r2SCAN+rVV10 predicts that a surface Al atom (bonded to 8 Ru and 6 Al; 2.1 Å below the surface's top heavy atom; one of 8 alike) of bare RuAl(110) has an Al-Ru bond length (min) of 2.56 Å, a longest Al–Ru bond length of 2.58 Å, a minimum Al–Al bond length of 2.96 Å and a longest Al–Al bond length of 2.98 Å.